Computed values

[ωB97M-V//ωB97X-D3(BJ)] reaction of SiH(CH3)3 with SiH4 to form CH3Si(CH3)2SiH3 and H2 in the gas phase: Eckart transmission coefficient for the highest-energy transition state at 100 °C = 1.8, Eckart transmission coefficient for the highest-energy transition state at 200 °C = 1.4, Eckart transmission coefficient for the highest-energy transition state at 300 °C = 1.3, Eckart transmission coefficient for the highest-energy transition state at 400 °C = 1.2
[ωB97M-V//ωB97X-D3(BJ)] gas-phase addition pathway from OsO4 + H2 to OsO2(OH)2: Eckart transmission coefficient for the highest-energy transition state at 100 °C = 2.9, Eckart transmission coefficient for the highest-energy transition state at 200 °C = 1.8, Eckart transmission coefficient for the highest-energy transition state at 300 °C = 1.5, Eckart transmission coefficient for the highest-energy transition state at 400 °C = 1.3
[ωB97M-V//ωB97X-D3(BJ)] gas-phase oxidative addition Ir(acac)(CO) + N2H4 → Ir(acac)(NH2)2(CO), acac: acetylacetonate (remark: spin-contaminated): Eckart transmission coefficient for the highest-energy transition state at 100 °C = 2.5, Eckart transmission coefficient for the highest-energy transition state at 200 °C = 1.8, Eckart transmission coefficient for the highest-energy transition state at 300 °C = 1.5, Eckart transmission coefficient for the highest-energy transition state at 400 °C = 1.3
[ωB97M-V//ωB97X-D3(BJ)] gas-phase insertion WH2Cp2 + SiH2 → WH(SiH3)Cp2: Eckart transmission coefficient for the highest-energy transition state at 100 °C = 1, Eckart transmission coefficient for the highest-energy transition state at 200 °C = 1, Eckart transmission coefficient for the highest-energy transition state at 300 °C = 1, Eckart transmission coefficient for the highest-energy transition state at 400 °C = 1
[ωB97M-V//ωB97X-D3(BJ)] the gas-phase oxidative addition Mo(CO)5 + HI → MoHI(CO)5: Eckart transmission coefficient for the highest-energy transition state at 100 °C = 1, Eckart transmission coefficient for the highest-energy transition state at 200 °C = 1, Eckart transmission coefficient for the highest-energy transition state at 300 °C = 1, Eckart transmission coefficient for the highest-energy transition state at 400 °C = 1
[ωB97M-V//ωB97X-D3(BJ)] gas-phase ligand-exchange reaction Si(OCH3)4 + SiH2Cl2 → SiCl(OCH3)3 + SiH2ClOCH3: Eckart transmission coefficient for the highest-energy transition state at 100 °C = 1, Eckart transmission coefficient for the highest-energy transition state at 200 °C = 1, Eckart transmission coefficient for the highest-energy transition state at 300 °C = 1, Eckart transmission coefficient for the highest-energy transition state at 400 °C = 1
[ωB97M-V//ωB97X-D3(BJ)] homogeneous gas-phase protolytic reaction between NbF5 and CH3OH producing Nb(CH3O)F4 and HF: Eckart transmission coefficient for the highest-energy transition state at 100 °C = 1, Eckart transmission coefficient for the highest-energy transition state at 200 °C = 1, Eckart transmission coefficient for the highest-energy transition state at 300 °C = 1, Eckart transmission coefficient for the highest-energy transition state at 400 °C = 1
[ωB97M-V//ωB97X-D3(BJ)] the gas-phase oxidative addition MoBr4 + NH3 → MoH(NH2)Br4: Eckart tunneling correction factor for the highest transition state on the singlet pathway at 100 °C = 2.4, Eckart tunneling correction factor for the highest transition state on the singlet pathway at 200 °C = 1.7, Eckart tunneling correction factor for the highest transition state on the singlet pathway at 300 °C = 1.4, Eckart tunneling correction factor for the highest transition state on the singlet pathway at 400 °C = 1.3
[ωB97M-V//ωB97X-D3(BJ)] gas-phase reaction Ru(EtCp)2 + Si(OH)(NH2)3 → Ru(OSi(NH2)3)(EtCp) + EtCpH, second reactant: a molecular model of a silanol on nitride; surface modeled: silicon nitride; EtCpH: 1-ethylcyclopentadiene (remark: another of the model's groups binds in the highest saddle, which may lie too low): Eckart transmission coefficient for the highest-energy transition state at 100 °C = 1, Eckart transmission coefficient for the highest-energy transition state at 200 °C = 1, Eckart transmission coefficient for the highest-energy transition state at 300 °C = 1, Eckart transmission coefficient for the highest-energy transition state at 400 °C = 1
[ωB97M-V//ωB97X-D3(BJ)] the gas-phase ligand exchange Ta(CH3)3Cl2 + AlH3 → TaH(CH3)2Cl2 + AlH2(CH3): Eckart transmission coefficient for the highest-energy transition state at 100 °C = 1, Eckart transmission coefficient for the highest-energy transition state at 200 °C = 1, Eckart transmission coefficient for the highest-energy transition state at 300 °C = 1, Eckart transmission coefficient for the highest-energy transition state at 400 °C = 1
[ωB97M-V//ωB97X-D3(BJ)] the gas-phase ligand exchange SiH(CH3)3 + Zn(C2H5)2 → SiH(CH2CH3)(CH3)2 + Zn(C2H5)(CH3): Eckart transmission coefficient for the highest-energy transition state at 100 °C = 1, Eckart transmission coefficient for the highest-energy transition state at 200 °C = 1, Eckart transmission coefficient for the highest-energy transition state at 300 °C = 1, Eckart transmission coefficient for the highest-energy transition state at 400 °C = 1
[ωB97M-V//ωB97X-D3(BJ)] gas-phase protolysis Mo(CH2CHCH2)Cp(CO)2 + N2H4 → Mo(CH2CHCH2)(NH2NH)(CO)2 + CpH: Eckart transmission coefficient for the highest-energy transition state at 100 °C = 2, Eckart transmission coefficient for the highest-energy transition state at 200 °C = 1.6, Eckart transmission coefficient for the highest-energy transition state at 300 °C = 1.4, Eckart transmission coefficient for the highest-energy transition state at 400 °C = 1.3
[ωB97M-V//ωB97X-D3(BJ) (ωB97X-V for some structures)] gas-phase reaction MoOF4 + Si(OH)(OSiH3)3 → Mo(OSi(OSiH3)3)(OH)F4, second reactant: a molecular model of a lone silanol; surface modeled: silica: Eckart transmission coefficient for the highest-energy transition state at 100 °C = 3.8, Eckart transmission coefficient for the highest-energy transition state at 200 °C = 2.2, Eckart transmission coefficient for the highest-energy transition state at 300 °C = 1.7, Eckart transmission coefficient for the highest-energy transition state at 400 °C = 1.5
[ωB97M-V//ωB97X-D3(BJ)] CoCl + CH3Cl abstraction channel of the gas-phase CoCl2 + CH3 reaction: Eckart transmission coefficient for the highest-energy transition state at 100 °C = 1, Eckart transmission coefficient for the highest-energy transition state at 200 °C = 1, Eckart transmission coefficient for the highest-energy transition state at 300 °C = 1, Eckart transmission coefficient for the highest-energy transition state at 400 °C = 1
[ωB97M-V//ωB97X-D3(BJ)] gas-phase abstraction Ru(cymene)(tmm) + OH → Ru(cyclo[C(C(CH3)2)CHCHC(CH3)CHCH])(tmm) + H2O, cymene: p-cymene, tmm: trimethylenemethane: Eckart transmission coefficient for the highest-energy transition state at 100 °C = 1, Eckart transmission coefficient for the highest-energy transition state at 200 °C = 1, Eckart transmission coefficient for the highest-energy transition state at 300 °C = 1, Eckart transmission coefficient for the highest-energy transition state at 400 °C = 1
[ωB97M-V//ωB97X-D3(BJ) (ωB97X-V for some structures)] gas-phase reaction MoOF4 + SiF(OH)(OSiH3)2 → MoO(OSiF(OSiH3)2)F3 + HF, second reactant: a molecular model of a silanol beside a fluoride; surface modeled: silica: Eckart transmission coefficient for the highest-energy transition state at 100 °C = 1.4, Eckart transmission coefficient for the highest-energy transition state at 200 °C = 1.2, Eckart transmission coefficient for the highest-energy transition state at 300 °C = 1.2, Eckart transmission coefficient for the highest-energy transition state at 400 °C = 1.1